DFT results

crystal & space group & theory & result \\
\hline
Ac2HfSe4S & Pbam, #55 & r2SCAN+rVV10 & ΔE_f -2.13 eV/atom \\
Cs2Co2O5 & Cm, #8 & r2SCAN+U & average volume per atom 22.6 Å^3/atom \\